Within r²SCAN, the recoil ejection of H from the surface of H/Ru(0001) at a coverage of 5.3 atoms/nm² (hydrogen at the very top of the slab, attached through 3 H–Ru bonds, recoiling perpendicularly outward, 0 K, 0.76 nm² cell) is found to have a mean length of its H-Ru bonds to the surface (before the kick) of 1.90 Å, a Bader charge of the kicked H (before the kick) of -0.25 e and a mean Bader charge of the Ru bonded to it (before the kick) of 0.09 e.